Compound  Symmetry  Case  Theory  Remark  Result
Ni3Si  Pm-3m  interstitial Ru  RPBE on r²SCAN geometries  not checked against measurements; it pushes an atom of Ni off its site  heat of solution of Ru from bulk ruthenium 3.84 eV
aqueous-phase H2SO5 oxidation of the Ge-H bond in the GeH2(GeH3)-H cluster model of Ge  -  microsolvated by 3 additional waters, 1 M etchant with its components preassociated, oxidation in a single step  ωB97M-V/SMD//B3LYP-D4  this method missed its lab check; probably too high, as this functional overestimates saddles with a long O-O bond  relative Gibbs energy of the TS referenced to separated reactants (Ge-O forms, H-O forms, Ge-H breaks, O-O breaks, H transfers, 25 °C) 125.2 kJ/mol
I adsorbed on clean Si(111)-2×2 (adatom and rest-atom structure), 1.3 atoms/nm²  -  removal of one surface atom as SiI2(g), A = 1.53 nm² per surface cell  r²SCAN+rVV10  not checked against measurements; a rebuilt layer, which a real surface needn't reach; an upper bound  E_removal (easiest site found, any ligands from the surface) 4.93 eV
wurtzite AlN  -  V_Al-Ga_Al, spin magnetic moments of 1 and 0 μB in charge states -2 and -3, respectively, metastable in charge state -2  r2SCAN meta-GGA  this method missed its lab check  trap level Et − Ev (2-/3-) 2.38 eV; trap depth Ec − Et (2-/3-) 2.53 eV
reaction Ru(CH3)Cp(CO)2* → Ru(CH3)(CO)2* + (Cp)* on Ru(0001) precovered with 10.1 O per nm²  -  lateral cell area: 1.59 nm²  harmonic transition-state theory on optB88-vdW//rev-vdW-DF2  the same calculation in rev-vdW-DF2 missed its lab check on clean surfaces' barriers; DFT didn't follow the whole path; may be too fast, as any rise to the separated fragments isn't counted  lg(k_fwd/s⁻¹) at 200 °C -5.4; lg(k_fwd/s⁻¹) at 300 °C -1.9; lg(k_fwd/s⁻¹) at 400 °C 0.6; log₁₀ of the reaction probability per gas-surface collision at 300 °C, without blocking by the layer -11.9
rock salt Zn0.67Mg0.33O with Ge on 4.17% of the cation sites and compensating vacancies on 4.17% of the cation sites  -  stress-free, one quasi-random Zn28Mg16Ge2O48 cell  HSE06 on r²SCAN+rVV10 geometries  the same calculation in r2SCAN+rVV10 missed its lab check  energy relative to the wurtzite-type (B4) structure 53.2 meV per formula unit
amorphous In-Ga oxide (In:Ga = 1:5)  -  Ga atom (bonded to 4 O; 3.30 Å from the defect) at an O vacancy (charge +2; the missing O was bonded to 1 In and 2 Ga; nearest metals Ga at 1.9 Å, In at 2.2 Å, Ga at 2.3 Å, Ga at 3.2 Å and Ga at 3.3 Å)  r2SCAN meta-GGA  not checked against measurements; a learned potential made the glass; without the cell's charged background, about 0.2 eV higher per unit of positive charge; with the core hole its sign may differ  Ga 1s BE shift (initial state only) vs. mean Ga BE of the defect-free film -0.19 eV; initial-state Ga 1s core-level shift (CLS) from the same atom's binding energy in the pristine structure -0.08 eV
the aqueous cleavage of the Y-O bond of Y(OH)2(H2O)-OSi(OH)3 (a cluster model of a silicate of Y) by HF with H3O⁺  -  3 further explicit waters, etchant at 1 mol/L, its parts already together, a path on which the metal first binds the new group  B3LYP-D4/C-PCM  this method missed its lab check; the metal has fewer neighbors than in many solids, so may react far more easily than its film; the metal may hold too few waters; ωB97M-V's barriers on metals are below measured ones; forms with a further bridge, which can be much lower, were left out  ΔG at 25 °C from the lower to the upper of the two points defining the ωB97M-V barrier 43.1 kJ/mol
amorphous form of InGaZnO4  -  O atom (bonded to 2 In and 1 Ga; 3.88 Å from the defect) at an O vacancy holding one H (charge -1; as H on metal; the missing O was bonded to 2 In, 1 Ga and 1 Zn; nearest metals In at 1.8 Å, Zn at 1.9 Å, Ga at 2.3 Å, In at 2.6 Å and Zn at 3.0 Å)  r2SCAN meta-GGA  such values missed their lab check; a learned potential made the glass; it may ionize in a larger cell; metals trap two of the electrons, and in HSE06 such forms are almost never as stable as charge +1  ¹⁷O quadrupolar coupling constant C_Q 5.25 MHz; quadrupole asymmetry parameter η 0.46
single Ni atom on pristine α-Al2O3(0001)  -  -  transition-state theory on HSE06//r²SCAN+rVV10 with r²SCAN+rVV10's prefactor  the same calculation in r2SCAN+rVV10 missed its lab check on barriers; functionals disagree on its spin  k_hop per path along the easiest direction (T = 25 °C) 1.1e+07 s⁻¹; k_hop per path along the easiest direction (T = 100 °C) 1.5e+08 s⁻¹; k_hop per path along the easiest direction (T = 250 °C) 2.9e+09 s⁻¹; k_hop per path along the easiest direction (T = 400 °C) 1.5e+10 s⁻¹
regular As-As bond with added O near the interface of Al2O3 on As-terminated In0.5Ga0.5As(001)  -  1.2 Å beneath the top (001) surface of In0.5Ga0.5As, As-terminated, in contact with Al2O3, interface 1  HISS  one site in one model; one charge is only metastable; the passivant doesn't stay bonded at the defect; the defect moves or rebonds away from this site; a nearby site is lower; a lower state of another sort isn't counted; includes a wider rearrangement of the stack; the same calculation in HSE06 missed its lab check  -1/-2 CTL relative to the In0.5Ga0.5As VBM -0.84 eV
hexagonal La2O3  P-3m1  Ni_La defect, spin magnetic moments of 2 and 1 μB in charge states -1 and -2, respectively, metastable in charge state -1  HSE06 hybrid DFT  it has rearranged away from the named sites; such barriers missed their lab check, and real ones can be far lower  electron capture barrier Eb (classical, CCD, initial charge state q = -1) 0.14 eV; activation barrier for capture of an electron at charge -1, Marcus model 0.13 eV
interstitial O in amorphous In-Ga-Zn oxide (In:Ga:Zn = 10:1:1)  -  at a site where it rests at charge 0 as a peroxide ion, with O bonded to In at 2.17 Å, In at 2.21 Å, and O bonded to In at 2.16 Å, In at 2.24 Å  DD-PBE0  a learned potential made the glass; not checked against measurements, and a related check on crystals missed; a single hole may be bound too weakly; one site in one model  trap depth Ec − Et (-/2-) 1.12 eV; trap level Et − Ev (-/2-) 1.60 eV
CHf  Fm-3m  vacancy-mediated migration of Sb, on the Hf sublattice, in a pair with one Hf vacancy  optB86b-vdW on r²SCAN geometries  not checked against measurements; a lower path may be missing; activation energies built on it missed their lab check  migration barrier in all three dimensions 5.42 eV; maximum saddle-point energy of the dopant-moving jumps, with the lowest dopant–vacancy pair as zero 2.72 eV
bare Ag(111)  -  ordered monolayer of the phosphonic acid C12H27O3P (R-PO(OH)2 → RPO3H* + ½ H2, R = dodecyl)  BEEF-vdW on rev-vdW-DF2 geometries  this kind of calculation missed its lab check  grafting density σ with minimum energy per molecule (σ = 3.47, 3.97 or 4.63) 3.97 molecules/nm²
Nb substituting for one Ti atom in the outermost layer of the Si/Ti-terminated C54-TiSi2(131) surface  -  cell edges a₀ < b₀ < c₀  BEEF-vdW on rescaled rev-vdW-DF2 geometries  the same calculation in rev-vdW-DF2 missed its lab check on pure metals  substitution energy E_sub (Nb on the Ti site, elemental solid reference states) 0.40 eV; energy of the impurity at this site relative to the same kind of site 4.6 Å deep (negative means more stable here) 0.43 eV
AlRu  Pm-3m  random substitution of ruthenium by rhodium, c = 25.0/100 per lattice site, or 50% relative to Ru sites only, static ions, directional average  LDA + Kubo-Greenwood on PBEsol geometries  -  residual (zero-temperature) resistivity 12.4 uOhm cm; residual electrical resistivity normalized by defect concentration 0.50 μΩ cm per % of sites
non-crystalline Si3N4 with areal densities of 4.3 fluorine atoms/nm² and 4.3 NH groups/nm²  -  etch step (*N)SiF3 + H(g) → *N• + SiHF3(g) (H• breaking the last Si-N back bond, from the Si side; once the site has reacted with 2 HF), r(Si–F) 1.57, 1.58 and 1.58 Å, r(Si–N) 1.67 Å in the initial state, scission of the 1.67 Å bond, 1.16 nm² cell  rev-vdW-DF2//r²SCAN+rVV10  r2SCAN+rVV10 missed its lab check on barriers; any barrier to the etchant's arrival is left out; its edge-sharing tetrahedra may be unusually reactive; no saddle was found; one patch of a glass that a learned potential made; one site of one small amorphous model; semilocal DFT tends to lower or remove radicals' barriers; the surface is metastable, as it has a lower form  activation barrier relative to the adsorbed reactants 0.91 eV; overall reaction barrier, taken as the greatest climb from any state to a later one on the energy profile including desorption 0.91 eV
monoclinic HfO2  -  Si_Hf-Sc_Hf, lowest-energy structure taken separately for each charge  DD-r²SCAN  the supercell may bias an open shell's anisotropy; not checked against measurements  lowest of the three principal elastic dipole components, charge -2, Fermi level pinned to the VBM (positive = lattice dilation) -1.1 eV; elastic dipole tensor, middle principal component, q = -2, EF at VBM, positive if the defect expands the lattice 6.4 eV; largest elastic dipole eigenvalue at charge -2, Fermi energy at the valence-band maximum (positive if the lattice expands) 13.9 eV
near-interfacial O_i defect in a SiO2/Si3N4 stack  -  5.8 Å past interface 1 into the amorphous SiO2, for q = 0 bound to 1 O + 1 Si, for q = -2 bound to 2 Si  r2SCAN meta-GGA  one site in one model; one charge is only metastable; the defect moves or rebonds away from this site; its depth differs with its charge; the same calculation in HSE06 missed its lab check  0/-2 trap level above the valence band edge of amorphous Si3N4 -0.38 eV; -1/-2 trap level above the valence band edge of amorphous Si3N4 -1.20 eV
bare β-Ga2O3(010)  -  surface Ga atom (bonded to H and 3 O; 0.2 Å below the adsorbate-free surface's top heavy atom) beside reacted B2H6 (split into B2H5 (on O) and H (on Ga)), coverage 0.73 per nm²  PBEsol ΔSCF on r²SCAN+rVV10 geometries  its lab check passed, but had no case like this; the surface is metastable, as it has a lower form; its calibration, in a metal, may not carry over; other products may be lower  Ga 2p3/2 binding energy (referenced to the vacuum level of the adsorbate-free surface, calibrated to one measured line) 1122.56 eV
amorphous Al2O3/amorphous InGaZnO4 heterostructure  -  Ga atom (bonded to 3 O at 1.80 to 1.94 Å and 1 N at 1.85 Å; bonded to the added N; 0.7 Å into the amorphous InGaZnO4 from the interface) at an O vacancy with 2 N in place of 2 O beside it (charge +2; 0.8 Å into the amorphous InGaZnO4 from the interface) in a stack  r²SCAN ΔSCF on HSE06 geometries  atoms' shifts narrowly missed their lab check; one small model of the interface; includes a wider rearrangement of the stack  Ga 2p CLS vs. mean BE inside defect-free a-InGaZnO4 -0.02 eV
amorphous In-Zn oxide (In:Zn = 1:1)  -  O atom (bonded to 1 In and 3 Zn; 3.23 Å from the defect) at an O vacancy with one H 2.3 Å away (charge -1; as H on metal; the missing O was bonded to 1 In and 3 Zn; the metals nearest to the vacant site are In at 1.9 Å, Zn at 2.0 Å, Zn at 2.2 Å, Zn at 2.2 Å and In at 3.0 Å)  r2SCAN meta-GGA  such values missed their lab check; a learned potential made the glass; it may ionize in a larger cell; metals trap two of the electrons, and in HSE06 such forms are almost never as stable as charge +1  ¹⁷O quadrupolar coupling constant C_Q 2.46 MHz; quadrupole asymmetry parameter η 0.66
gas-phase dissociation NbF4(OiPr)⁺ → NbF3(OiPr)⁺ + F  -  -  ωB97M-V//ωB97X-D3(BJ)  not checked against measurements; the ion is at best metastable  dissociation energy (T = 0 K) 2.10 eV
gallium vacancy near the heterointerface of pseudomorphic Al0.25Ga0.75N grown on GaN(0001)  -  GaN (000-1) N-face against Al0.25Ga0.75N, interface 2, 3.5 Å into Al0.25Ga0.75N, site bonded to 4 N  HSE06 hybrid DFT  one site in one model; a metastable level; the defect moves or rebonds away from this site; includes a wider rearrangement of the stack; this method missed its lab check  +3/+2 CTL relative to the GaN VBM 0.95 eV; trap level (+3/+2) below EC of GaN 2.26 eV; +3/+2 CTL relative to the Al0.25Ga0.75N VBM 1.20 eV; trap level (+3/+2) below EC of Al0.25Ga0.75N 2.52 eV
amorphous mixed oxide of indium, gallium and zinc in the atomic proportions 2:3:1  -  Ga atom (bonded to 4 O; 3.83 Å from the defect) at an O vacancy holding one H (charge -1; as H on metal; the missing O was bonded to 2 In, 1 Ga and 1 Zn; nearest metals In at 1.7 Å, Zn at 2.2 Å, Ga at 2.3 Å, In at 3.1 Å and Ga at 3.4 Å)  HSE06 on r²SCAN geometries  such values missed their lab check; a learned potential made the glass; it may ionize in a larger cell; metals trap two of the electrons, and in HSE06 such forms are almost never as stable as charge +1  gallium-71 quadrupolar coupling C_Q -16.8 MHz
Pb_1 on Cu(100)  -  -  r²SCAN+rVV10  this method missed its lab check on barriers  adatom migration barrier for hopping in the most favourable direction 0.367 eV
monoclinic O2Zr  P21/c  Ta_Zr-Al_Zr, lowest-energy structure taken separately for each charge  r2SCAN meta-GGA  not checked against measurements  Ω_rel for q = -1 with EF at the valence-band maximum -5.9 Å3; relaxation volume in charge state -1 with the Fermi level at the conduction band minimum -6.0 Å3
α-cristobalite SiO2(101) surface with 4.9 single silanol groups per nm²  -  C atom (in C6H20HfN3O3Zr; bonded to 3 H and N; one of 6 alike) of the adsorbed product of the step Zr-O-H* + Hf(NMe2)4 → Zr-O-Hf(NMe2)3* + HNMe2 (earlier: ZrCl4 binds at O-H and loses Cl as HCl, then H2O replaces the grafted group's Cl with OH, releasing HCl (three times)), coverage 0.61 × 10¹⁴ cm⁻²  PBEsol ΔSCF on r²SCAN+rVV10 geometries  not checked against measurements; the product may have lower forms  C 1s core-level shift (CLS) vs. C bonded to 3 H and N in gas-phase TDMAH, averaged over 8 such atoms -0.19 eV
shorted FeCAP made of (001)-oriented Pca21 Hf0.5Zr0.5O2 and (100)-oriented, oxygen-terminated IrO2 electrodes  -  8 cation planes thick, ordered alloy, rutile IrO2 strained to fit the film, abrupt single-domain model, polarization counted from cubic fluorite, with 1 O added for each outermost cation at its top interface, polarized away from the top interface  LDA on r²SCAN+rVV10 geometries  not checked against measurements; the film became distorted at an interface; the reference film became distorted at an interface  change in conduction band offset at the top electrode relative to the stoichiometric interface 0.26 eV
Al3Nb  I4/mmm  S_i defect, p(H2S) = p(H2) = 1 bar, assuming no compound formation  RPBE on rescaled r²SCAN geometries  not checked against measurements  log₁₀ solubility of S (S/host atomic ratio) at 100 °C -56.0; log₁₀ solubility of S (S/host atomic ratio) at 400 °C -32.4; log₁₀ solubility of S (S/host atomic ratio) at 800 °C -21.3
ordered AlSb0.75As0.25  P-43m  Ti_i defect, chemically ordered alloy  r²SCAN+rVV10  -  dNN(Ti–Al) at q = +1 2.79 Å